Simulation summary

| crystal | symmetry | method | remark | formation energy [eV per atom] |
|---|---|---|---|---|
| Na2SrI4 | C2/m | r2SCAN | - | -1.79 |
| Nb10PbSi | C2/m | SevenNet-0 (machine-learned potential) | - | -0.01 |
| Hf6NiGe2 | P-62m | optB86b-vdW | doubtful: it includes the strain energy of another functional's geometry | -0.54 |
| LaAl2SiSn | P3m1 | r²SCAN+SOC | - | -0.38 |